[RPBE//rev-vdW-DF2] Ir(PF3)4 adsorbed on Si-terminated IrSi(011) (axes b < a < c) (remark: the same calculation in rev-vdW-DF2 missed its lab check; some starts fell apart, so it may be short-lived): formation energy (against Ir(s), HF(g), PH3(g) and H2(g)) = -4.66 eV
[rev-vdW-DF2] SiH₃SiH₂ adsorbed on the (10-12) facet of TaSi₂ with Si as the terminating layer: shortest bond from adsorbate Si to surface Si = 2.30 Å, shortest bond from adsorbate Si to surface Ta = 2.61 Å, shortest bond from adsorbate H to surface Ta = 1.88 Å, longest Si-H bond length within the adsorbate = 1.81 Å, Si-Si bond length within the adsorbate = 2.53 Å
[r²SCAN] self-trapped holes (a peroxide at charge +2) in amorphous Ga-Zn oxide (Ga:Zn = 1:1), on atoms within a few Å of an O site at the top of the valence band, originally bonded to Zn at 1.90 Å, Zn at 1.91 Å, Zn at 1.93 Å, Fermi level at the conduction band minimum, against the perfect film (remark: a learned potential made the glass; not checked against measurements, and a related check on crystals missed; a single hole may be bound too weakly; one site in one model; the holes would rather be in the valence band): formation energy (charge +1) = 1.91 eV
[r²SCAN molecular dynamics] clean (0001) surface of ruthenium, one impact of a neutral 25 eV Ar atom, at normal incidence, aiming point 0.1 Å from the center of the largest gap between surface atoms, line of incidence 1.46 and 1.58 Å from two surface Ru atoms, substrate at 0 K, depths relative to the highest substrate atom, positive into the substrate (remark: one trajectory, not a mean): gain in potential energy (at 177.2 fs) = 13.60 eV
[GGA-PBEsol] perovskite modification of BaZrO₃, (001) film, 0% epitaxial strain, C2/m structure (remark: not checked against measurements; its symmetry isn't settled): strain energy relative to the stress-free cell = 0.3 meV per formula unit, mean in-plane stress (positive if tensile) = 0.4 GPa
[harmonic transition-state theory on optB88-vdW//rev-vdW-DF2] bond scission of adsorbed Al(CH₃)ClF that gives AlClF* and CH₃* on the Al-terminated (100) surface of RuAl (remark: the same calculation in rev-vdW-DF2 missed its lab check on barriers; no saddle, as the path falls straight to the products): log10 of the forward rate constant in s⁻¹ (200 °C) = 2.0, log10 of the forward rate constant in s⁻¹ (300 °C) = 4.0, log10 of the forward rate constant in s⁻¹ (400 °C) = 5.3, log10 of the backward rate constant in s⁻¹ (300 °C, per site at unit coverages) = 8.7, log10 of the reaction probability per collision from the gas (300 °C) = 0.0
[RPBE ΔSCF on r²SCAN+rVV10 geometries] adsorbate-free Mo(110), C atom (in C4H4S; bonded to H, C and S, and to Mo of the surface) of reacted thiophene (rearranged), adsorbate coverage of 0.89 per nm² (remark: its lab check passed, but had no case like this; other products may be lower): core-level C 1s binding energy (from the Fermi level, calibrated to one measured line) = 284.02 eV
[r²SCAN ΔSCF on r²SCAN+rVV10 geometries] silylated SiO₂ (α-cristobalite, (101) face) with 2.4 –OSi(CH₃)₃ and 2.4 residual OH per nm², F atom (bonded to B; one of 3 alike) of intact adsorbed BF3, adsorbate coverage of 0.61 per nm² (remark: its lab check passed, but had no case like this; one of several forms of this termination): core-level F 1s binding energy (from the vacuum level of the adsorbate-free surface, calibrated to one measured line) = 691.59 eV
[r²SCAN] amorphous Ga₂O₃ containing an O_i defect, charge -1, with O bonded to Ga at 1.84 Å, Ga at 1.94 Å (remark: a learned potential made the glass): Bader charge of that O = -0.89 e
[HSE06 on r²SCAN geometries] amorphous InGaZnO₄ (a-InGaZnO₄), O atom (bonded to 2 In and 1 Zn; 2.72 Å from the defect) at interstitial H (charge -1; as H on metal; nearest metals Zn at 1.7 Å, Ga at 1.9 Å, In at 3.0 Å, In at 3.3 Å and Zn at 3.4 Å) (remark: such values missed their lab check; a learned potential made the glass; usually not the lowest form at this charge): quadrupole coupling C_Q of ¹⁷O = 4.72 MHz
[G0W0 from r²SCAN + r²SCAN relaxation energies] diamond cubic silicon, vanadium at an interstitial site (remark: a lower state may be missing; less sure for a partly filled d or f shell; a charge may not be stable; not converged with the cell's size; not checked against measurements): transition level above valence band (0/-1) = 1.22 eV
[HSE] substitutional O₂ on the Se site in freestanding single-layer 1T-SnSe₂ (remark: such sites, shapes and spins missed their lab check): net spin moment (charge +2) = 0.0 μB, net spin moment (charge +1) = 1 μB, net spin moment (charge 0) = 0.0 μB
[r²SCAN on HSE06 geometries] c-indium oxide, H at an interstitial site adjacent to F at an interstitial site, charge +1, spin 1/2, about C1 symmetry, nucleus: F with 3 In at 2.14 to 2.40 Å and 1 O at 2.43 Å, part of the defect, 4.72 Å from the atom with the most spin (remark: the defect's images may have set the spin's place; in a test radical the isotropic part was over 25% off the all-electron value): isotropic ¹⁹F hyperfine coupling a = 13.8 MHz, axial ¹⁹F hyperfine coupling b (A∥ = a + 2b) = 49.2 MHz
[RPBE] Ni₂Al₃ (P-3m1), substitutional F (F_Al) in the off-centre configuration, crystallographic position 2d, occupied by Al in the ideal crystal (remark: not checked against measurements): formation energy relative to that of F's most stable site (extreme Ni-rich limit, where a native defect costs no energy) = 1.64 eV, formation energy relative to that of F's most stable site (extreme Al-rich limit, where a native defect costs no energy) = 3.13 eV, formation energy relative to that of F's most stable site (chemical potentials midway between their two extremes) = 2.38 eV
[binary-encounter-Bethe (BEB) theory on Hartree-Fock orbitals with an ωB97M-V threshold] gaseous TiEt, name: ethyltitanium (remark: not checked against measurements; Hartree-Fock's electronic state may differ from DFT's): total electron-impact ionization cross section at 50 eV = 10.6 Å², total electron-impact ionization cross section at 70 eV = 10.8 Å², total electron-impact ionization cross section at 100 eV = 10.2 Å², total electron-impact ionization cross section at 200 eV = 7.90 Å², total electron-impact ionization cross section at 500 eV = 4.60 Å², total electron-impact ionization cross section at 1000 eV = 2.78 Å²
[LAK + Landauer transport] Ag substituting for Al at the Σ5 (310)[001] symmetric tilt grain boundary in CsCl-type NiAl, 1.29 solute atoms per nm² (remark: the same calculation in r2SCAN missed its lab check on pure metals' clean boundaries; may not be converged): specific resistance added to the clean boundary's = 0.004 fΩ m², specific resistance = 0.599 fΩ m², mean electron reflection probability = 37.4 %, Landauer conductance per area = 0.6248 ×10¹⁵ S/m²
[PBEsol (partly with r²SCAN force constants) + T-matrix] 4H-silicon carbide, Fe on the C site, 4H, C k site, neutral charge state, off-site Fe (interstitial–vacancy-like) (remark: not checked against measurements; from a small supercell, whose images affect the defect strongly): resonant phonon-scattering frequency = 3.7 THz
[r²SCAN+rVV10 on r²SCAN geometries] Cu (copper) (Fm-3m), cleavage fracture on a (111) plane decorated with Te_Cu substitutional defects, 4.52 Te atoms/nm² (1 per 4 primitive surface cells), charge-neutral supercell, cleaved between atomic layers 2.06 Å apart (remark: not checked against measurements): relaxed work of separation (both faces together) = 1.605 J/m²
[rev-vdW-DF2] the reaction Ta(NH3)Cl4* → Ta(HCl)(NH2)Cl3* on N-terminated ε-TaN(10-11) (remark: this method puts whole depositions too far uphill): reaction energy (each species adsorbed separately) = 0.94 eV
[rev-vdW-DF2] BO adsorbed on Al/Ir-terminated IrAl(110): net Bader charge on the adsorbate = -0.46 e, work function change on adsorption (one adsorbate per 1.02 nm²) = 0.14 eV, highest harmonic wavenumber of the adsorbate = 1544 cm-1
[optB88-vdW//rev-vdW-DF2] SiH₂Cl adsorbed on the Ni(111) surface (remark: the same calculation in rev-vdW-DF2 missed its lab check): formation energy (against SiH4(g), HCl(g) and H2(g)) = -2.37 eV
[r²SCAN] Sc-doped monoclinic ZrO₂ (P21/c) with Sc on 6.25% of cation sites and charge-compensating vacancies on 1.56% of O sites, +3% biaxial strain relative to the polar phase's (001) plane, lowest-energy orientation for this phase, one Zr₃₀Sc₂O₆₃ SQS cell (remark: not checked against measurements): energy relative to the polar Pca21 film = -110.0 meV per formula unit
[ωB97X-D3(BJ)] gaseous MoO2(CH3N(CH3)NH)Cl: dipole moment = 7.06 D
[PBE0-D3(BJ)/SMD//B3LYP-D4] solution-phase oxidation by HO₂⁻ of the Si–Si linkage in SiF₃–Si(SiH₃)₃ (a cluster mimicking silicon, with water as solvent), 3 additional explicit water molecules, 1 M etchant, stepwise oxidation (remark: this method missed its lab check): Gibbs energy of the reactant complex relative to the separated reactants (25 °C) = 24.7 kJ/mol, Gibbs energy of the intermediate relative to the separated reactants (adduct, 25 °C) = -54.2 kJ/mol, Gibbs energy of the second transition state relative to the separated reactants (2 Si-O bonds form, Si-Si breaks, O-O breaks and 2 H transfers, 25 °C) = -33.9 kJ/mol, Gibbs energy of the product complex relative to the separated reactants (25 °C) = -547.1 kJ/mol
[HSE] O vacancy near the interface of HfO₂/SiO₂ on the Si(001) substrate, 1.1 Å into the amorphous HfO2 from interface 2, the first interface of SiO2 with HfO2, total charge 0, reaction: the O vacancy + H2 → 2 H on its cations (remark: one path at one site in one model; the start was held apart, and is no minimum; the H2 is bound to the site; a doubtful saddle; no saddle lies above both ends; not checked against measurements): forward barrier = 0.00 eV
[r²SCAN+rVV10] HfO₂ (amorphous, 6.7 surface OH per nm²), surface O atom (bonded to 3 Hf; 3.9 Å below the adsorbate-free surface's top heavy atom) beside reacted HCl (split into Cl (on Hf) and H (on O)), adsorbate coverage of 0.84 per nm² (remark: one small patch, and a learned potential made the glass; other products may be lower): shortest bond length O-Hf = 2.00 Å, longest bond length O-Hf = 2.17 Å
[B2GP-PLYP-D3(BJ)//ωB97X-D3(BJ)] gaseous MeNO2, name: nitromethane (remark: not checked against measurements): anion vertical detachment energy = 0.82 eV
[ωB97M-V/SMD//B3LYP-D4] the first transition state in the aqueous cleavage of the Si-Ge bond of SiH2(GeH3)-GeH3 (a cluster model of SiGe) by water (helped by NH3), 3 further explicit waters, etchant at 1 mol/L, direct path with no adduct; at this point: Si-O forms, Si-Ge breaks and H transfer: Si-Ge Wiberg bond order (bond to the leaving group) = 0.73, intrinsic atomic orbital charge on the central Si = 0.56 e, intrinsic atomic orbital charge on the leaving Ge = 0.00 e, Si-O Wiberg bond order (forming bond) = 0.34
[HSE06 on r²SCAN geometries] amorphous In-Ga oxide (In:Ga = 1:5), Ga atom (bonded to 5 O; 3.91 Å from the defect) at interstitial H (charge +1; as a hydroxyl; nearest metals Ga at 2.3 Å, Ga at 2.4 Å, Ga at 2.5 Å, In at 3.1 Å and In at 3.2 Å) (remark: such values missed their lab check; a learned potential made the glass): quadrupole coupling C_Q of ⁷¹Ga = -18.7 MHz
[DD-RSH-CAM] rhombohedral yttrium oxyfluoride, Ru at an interstitial site (remark: a lower state may be missing; less sure for a partly filled d or f shell; the carriers may be the host's own; a charge may not be stable; the host's gap may be too wide; this method missed its lab check): transition level above valence band (+4/+3) = 1.85 eV, transition level below conduction band (+4/+3) = 6.68 eV
[ωB97M-V//ωB97X-D3(BJ)] gas-phase reaction SbCl₂(SH)⁻ → SbCl(SH)⁻ + Cl (remark: not checked against measurements): dissociation energy at 0 K = 3.33 eV
[B2GP-PLYP-D3(BJ)//ωB97X-D3(BJ)] gas-phase ion-pair formation e⁻ + MgCpH → MgCp⁺ + H⁻ + e⁻ (remark: not checked against measurements): thermochemical threshold energy at 0 K = 9.00 eV